{"formula": "orthorhombic Ba₅Ti₂As₆", "sg": "Pbam", "xc": "r²SCAN+rVV10", "ΔH_f [eV/atom]": -1.24}
{"formula": "orthorhombic Sc₄ZnGa₃", "sg": "Pmm2", "xc": "r2SCAN", "ΔH_f [eV/atom]": -0.59}
{"formula": "monoclinic SrAg₉Zn₃", "sg": "C2/m", "xc": "r2SCAN", "ΔH_f [eV/atom]": -0.12}
{"formula": "triclinic CuMn₂CrO₆", "sg": "P1", "xc": "r²SCAN+U", "ΔH_f [eV/atom]": -1.78}
{"formula": "cubic CaAcZnGa", "sg": "F4̄3m", "xc": "r2SCAN", "ΔH_f [eV/atom]": -0.42}
{"formula": "tetragonal KCu₄Se₃", "sg": "P4/mmm", "xc": "r2SCAN", "ΔH_f [eV/atom]": -0.45}
{"formula": "orthorhombic Ca₃AgP", "sg": "Pnma", "xc": "r²SCAN+rVV10", "ΔH_f [eV/atom]": -0.73}
{"formula": "monoclinic Ba₂Zn(BO₃)₂", "sg": "C2/m", "xc": "r2SCAN", "ΔH_f [eV/atom]": -2.72}
{"formula": "La3CuAl4", "sg": "Pmmn", "xc": "r2SCAN", "ΔH_f [eV/atom]": -0.41}
{"formula": "triclinic KLiNp₂Br₈", "sg": "P1̄", "xc": "r²SCAN+U", "ΔH_f [eV/atom]": -1.89}
{"formula": "monoclinic Tl₂SrUSe₄", "sg": "P2/m", "xc": "r²SCAN+rVV10", "ΔH_f [eV/atom]": -1.35}
{"formula": "orthorhombic InSn₄Te₅", "sg": "Immm", "xc": "r²SCAN+rVV10", "ΔH_f [eV/atom]": -0.30}